{"formula": "trigonal barium calcium copper phosphide (BaCaCu2P2)", "sg": "P-3m1, trigonal", "xc": "PET-MAD-S 1.6 (machine-learned potential)", "remark": "without LO-TO splitting", "top zone-centre optical mode [1/cm]": 252}